tetragonal BaSrCaH₄Cl₂ (107) surface [I4mm] / r²SCAN / surface energy per unit area 0.45 J m-2
hexagonal ScSn₂ (101̄1) surface [P6₂22] / r²SCAN / surface energy per unit area 0.77 J m-2
Mg2HgAs2 [Ibca], (211) surface / r²SCAN (remark: may be polar) / surface energy per unit area 0.58 J m-2
orthorhombic NaTaN₂ (001) surface [Pmmn] / r²SCAN+rVV10 / surface energy per unit area 0.85 J m-2
triclinic (C₁₆H₁₇ONTe)(C₁₆H₁₇O₂N) [P1], (11̄0) facet / r²SCAN+D4 / surface energy per unit area 0.08 J m-2
Li2CdSiS4 [Pmn21], (010) surface / r²SCAN / surface energy per unit area 0.27 J m-2
rhombohedral NiGaSn (0001) surface [R3̄m], without spin polarization / r²SCAN / surface energy per unit area 0.75 J m-2
Sr2CaMg4Be2N6 [Cm], (131) surface / r²SCAN (remark: may be polar) / surface energy per unit area 0.88 J m-2
hexagonal Li₂Ba₂AgAsTe₂ (101̄4) surface [P6₃mc] / r²SCAN+rVV10 (remark: may be polar) / surface energy per unit area 0.67 J m-2
tetragonal SnGe₄ (321) surface [I4₁/a] / r²SCAN+rVV10 / surface energy per unit area 1.15 J m-2
triclinic TaW₂Mo (011̄) surface [P1] / r²SCAN / surface energy per unit area 3.26 J m-2
monoclinic AuHf₃₀SnC₁₅TeBr₂₈ (001) surface [Cm] / r²SCAN / surface energy per unit area 0.06 J m-2
orthorhombic TaNb (110) surface [Cmmm] / r²SCAN / surface energy per unit area 2.56 J m-2
monoclinic (CO₂)₂(SO₃) [P2₁], (101) facet / r²SCAN+rVV10 / surface energy per unit area 0.14 J m-2
LaAg4Sc3S8 [P3m1], (01-11) surface / r²SCAN / surface energy per unit area 0.45 J m-2
rhombohedral (SF₆)(F₂) [R3̄], (21̄1̄3) facet / r²SCAN+rVV10 / surface energy per unit area 0.09 J m-2